Computed values

- C interstitial near SiO2 on polar-face 4H-SiC, 4.5 Å into the amorphous SiO2 from interface 2, the C face, (000-1), of 4H-SiC against SiO2, bonded to 1 O + 1 Si at charge +2, bonded to 1 O + 2 Si at charge -2, Fermi level at the VBM of 4H-SiC, against graphite: DFT (r2SCAN) (remark: one site in one model; not converged with the cell's size; not checked against measurements) E_form(q = -1) 6.78 eV
- gas-phase complex formed between RuOF4 and NH3 prior to the addition step that gives Ru(NH2)(OH)F4, spin multiplicity 1: ωB97X-D3(BJ) d(H–N) for the bond broken by the reaction 1.02 Å, hydrogen-nitrogen bond order from Mayer analysis for the bond that the reaction breaks 0.96, Ru-N bond distance (bond that forms during the reaction) 2.14 Å, bond order (Mayer) of the Ru–N bond formed on going from reactants to products 0.59, H-O bond distance (bond that forms during the reaction) 2.52 Å, bond order (Mayer) of the H–O bond formed on going from reactants to products 0.00
- the reaction TiBr2* → TiBr* + Br* on Si-terminated C54-TiSi2(111): r2SCAN+rVV10//rev-vdW-DF2 (remark: the same calculation in rev-vdW-DF2 missed its lab check) transition-state energy relative to the adsorbed reactant 0.39 eV
- fluorinated hexagonal La2O3(0001), with 15.0 F per nm², surface O atom (bonded to 3 La; 2.8 Å below the surface's top heavy atom; one of 2 alike): PBEsol ΔSCF on r2SCAN+rVV10 geometries (remark: its lab check passed, but had no case like this; one of several forms of this termination; the surface is metastable, as it has a lower form; a little less sure, as it converged slowly) O 1s core ionization energy (vacuum-level reference, calibrated using one measured peak) 534.27 eV